Simulation summary

| Crystal | Space group | Functional | Result | experiment |
|---|---|---|---|---|
| AlBN2 | P3m1, no. 156 | GGA-PBE | hole effective mass m_h* harmonically averaged over directions 0.814 m0 | - |
| InAlPSb | P3m1, no. 156 | PET-OMAD-S (machine-learned potential) | ΔE_f -0.13 eV/atom | - |
| wurtzite MgSe | P63mc | GGA-PBEsol | computed minimum direct energy gap 2.523 eV | MgSe (zincblende, F-43m): band gap 4.0 eV |
| ordered ZnS0.75Se0.25 | P-43m, no. 215 | Stillinger-Weber (force field) | mean atomic volume 20.8 A^3/atom | - |